{"formula": "amorphous Ga-Zn oxide (Ga:Zn = 1:2)", "case": "Zn atom (neighbours O at 1.88, 1.98 and 2.20 Å; H at 1.94 Å; nearest metal Zn at 2.59 Å; 1.68 Å from the defect) at an O vacancy holding one H (charge 0; as H on metal; the missing O was bonded to 1 Ga and 3 Zn; nearest metals Zn at 1.7 Å, Zn at 2.0 Å, Zn at 2.1 Å, Ga at 2.2 Å and Zn at 3.3 Å)", "xc": "HSE06 on r²SCAN geometries", "remark": "a learned potential made the glass; this form is never the stable one in HSE06", "net s spin on the atom (in its PAW sphere) [electrons]": 0.028, "net p spin on the atom (in its PAW sphere) [electrons]": 0.032, "net d spin on the atom (in its PAW sphere) [electrons]": 0.018}
{"formula": "amorphous gallium-zinc oxide (2:1 Ga:Zn)", "case": "O atom (neighbours Ga at 1.86 Å (which has 3 O), Zn at 1.92 Å (4 O), Ga at 1.94 Å (5 O); 4.65 Å from the defect) at an O vacancy holding one H (charge 0; as H on metal; the missing O was bonded to 3 Ga; nearest metals Ga at 2.2 Å, Ga at 2.3 Å, Ga at 2.4 Å, Ga at 2.7 Å and Zn at 3.0 Å)", "xc": "LAK on r²SCAN geometries", "remark": "a learned potential made the glass; this form is never the stable one in HSE06", "net s spin on the atom (in its PAW sphere) [electrons]": 0.008, "net p spin on the atom (in its PAW sphere) [electrons]": 0.093}
{"formula": "non-crystalline In–Ga–Zn oxide with [In]:[Ga]:[Zn] = 4:2:3", "case": "H atom (neighbours Zn at 1.64 Å (which has 3 O), In at 2.15 Å (4 O); nearest O at 2.78 and 2.79 Å) at an O vacancy holding one H (charge 0; as H on metal; the missing O was bonded to 2 In and 2 Zn; nearest metals In at 1.9 Å, Zn at 2.2 Å, In at 2.3 Å, Zn at 2.3 Å and In at 3.3 Å)", "xc": "r2SCAN meta-GGA", "remark": "a learned potential made the glass; this form is never the stable one in HSE06", "net s spin on the atom (in its PAW sphere) [electrons]": 0.028}
{"formula": "low-density non-crystalline InGaZnO4 (mass density 5.24 g/cm³)", "case": "In atom (neighbours O at 2.03, 2.06, 2.07 and 2.08 Å; nearest metal In at 3.36 Å; 5.95 Å from the defect) at an O vacancy holding one H (charge 0; as H on metal; the missing O was bonded to 2 Ga and 1 Zn; nearest metals Ga at 1.8 Å, Ga at 1.8 Å, In at 3.0 Å, Zn at 3.1 Å and Zn at 4.0 Å)", "xc": "LAK on r²SCAN geometries", "remark": "a learned potential made the glass; this form is never the stable one in HSE06", "net s spin on the atom (in its PAW sphere) [electrons]": 0.002, "net p spin on the atom (in its PAW sphere) [electrons]": 0.001, "net d spin on the atom (in its PAW sphere) [electrons]": 0.000}